Simulation summary

Calculations on a (010)-oriented surface of Al₅As₂Sb₃ (space group Cm) (4.2-Å-thick slab) with PBEsol yield a valence band maximum below the vacuum level of 5.30 eV.

Calculations on a neutral Ga-on-Sb antisite (next to 1 Ga and 3 In) in In3Ga3As4Sb2 (space group Pm) (24-atom cell, from the pure elements) with optB86b-vdW (remark: doubtful: it includes the strain energy of another functional's geometry) yield a formation enthalpy of 0.61 eV.

With r2SCAN, we obtain for a (110)-oriented surface of AuInSb (space group F-43m) (9.4-Å-thick slab) a work function of 4.35 eV.

Calculations on BaSrCrO₄ (space group P2₁/m) with r²SCAN+rVV10 yield a conduction-band effective mass of 1.34 mₑ.

With PBEsol, we obtain for wolframite InNbO₄ a calculated largest energy gap near the Fermi level of 3.233 eV and a calculated occupied-unoccupied gap of 3.233 eV.

Calculations on Y₄ScSb₅ (space group I4/m) with SevenNet-l3i5 (machine-learned potential) yield a mean atomic volume of 29.0 Å³ per atom.

Calculations on Sb on the Si site (Sb_Si) in Sn₃Si₃N₈ (space group P-6) (1 out of 6) with r2SCAN yield a cell length a of 8.310 Å, a lattice constant c of 3.236 Å, a ⟨d_NN⟩ (dopant site, 4-fold coordination) of 2.036 Å and a per-atom volume change ΔV/V_0 of 4.913 %.

Calculations on N on the O site (N_O) (4-fold site) in NaC₂O₂ (space group P2₁/c) (12.5% N doping) with PBEsol yield a net spin magnetization integrated over the cell of 1 μB and a maximum site-projected spin moment of 0.244 μB.

Calculations on a (010)-oriented surface of HfTi₂GeO₈ (space group Immm) (9.7-Å-thick slab) with r2SCAN yield an electron affinity of 5.69 eV.

Calculations on Sr₂SnO₄ (space group P4₂/ncm) with r2SCAN yield a ΔE_f of -2.68 eV atom⁻¹.

With BEEF-vdW, we obtain for a (10-10)-oriented surface of PdAuIn₂ (space group P-3m1) (10.9-Å-thick slab) a DOS near E_F (about ±0.2 eV) of 0.501 states/eV per atom.

With rev-vdW-DF2, we obtain for a (001)-oriented surface of Rh₅CuAl₆ (space group Immm) (6.4-Å-thick slab) a work function of 4.99 eV.

With PBEsol, we obtain for Al on the Ni site (Al_Ni) in K₂PdNiH₆ (space group P-3m1) (1 out of 6) (remark: doubtful) a net spin magnetization integrated over the cell of 0.569 μB and a maximum site-projected spin moment of 0.110 μB.

With HSE06, we obtain for a (100)-oriented surface of HfTaSi (space group P4/nmm) (5.7-Å-thick slab) a work function of 4.22 eV.

With MACE-MPA-0 (machine-learned potential), we obtain for Pt₂Ni₃Cu (space group P4/mmm) a bulk elastic modulus of 200 GPa.

With HSE06, we obtain for K₂NaSbCl₆ (space group R3) a calculated largest energy gap near the Fermi level of 4.196 eV and a calculated occupied-unoccupied gap of 4.196 eV.

With HSE06, we obtain for a neutral vacancy on the O sublattice (V_O) (next to 1 Mg and 3 Zn) in MgZnO₂ (space group P6₃mc) (32 atoms per supercell, pure elements as reference) (remark: doubtful: it includes the strain energy of another functional's geometry) a formation enthalpy of 4.55 eV.

With r2SCAN, we obtain for a (100)-oriented surface of Sc₄CNO₂ (space group I4/mmm) (11.2-Å-thick slab) (remark: doubtful) a work function of 2.26 eV.

With HSE06, we obtain for Pt₄CuGa (space group C2/m) a DOS near E_F (about ±0.2 eV) of 0.334 states/eV per atom.

Calculations on Mg₂AgGaS₄ (space group I-42m) with PBEsol yield a median energy of optical transitions of 6.214 eV.

Calculations on a (111) film of Ag3ZnIn8 (about 11 Å thick, with Al for the outermost In) with r2SCAN yield a work function of 4.24 eV.

Calculations on Bi on the Sr site (Bi_Sr) in double perovskite Sr₂AlTaO₆ (1 out of 8) with PBEsol yield a net spin magnetization integrated over the cell of 1 μB and a maximum site-projected spin moment of 0.283 μB.

With mBEEF, we obtain for Nb2AlC MAX phase (space group P63/mmc) a DOS near E_F (about ±0.4 eV) of 0.349 states/eV per atom.

With WC, we obtain for Pd on the Rh site (Pd_Rh) in RhIn₂ (space group P4/mmm) (1 out of 8) a DOS near E_F (about ±0.4 eV) of 0.495 states/eV per atom.